Co7NiCu2 (R-3m)
functional: r2SCAN meta-GGA
theoretical density: 9.12 g/cm^3
energy above the convex hull of competing phases: 44 meV per atom
atomisation energy per atom: 4.52 eV/atom
density of states at the Fermi energy: 0.62 per eV per atom